Calculated properties

Formula	Case	Method	Isotropic part of the ¹⁷O hyperfine tensor [MHz]	¹⁷O anisotropic HFCC A$_{aniso}$ (A∥ = A$_{iso}$ + 2A_aniso) [MHz]	Nuclear quadrupole coupling constant of ¹⁷O [MHz]	Spin density integrated over the atom's Voronoi cell [electrons]
α-quartz silicon dioxide	interstitial iridium (Ir$_\text{i}$), charge +1, spin 1, about C2 symmetry, nucleus: O with 2 Si at 1.61 to 1.62 Å, 3.59 Å from the atom with the most spin, mean of 2 alike	DD-PBE0 on HSE06 geometries	-0.60	-0.30	-5.43	0.003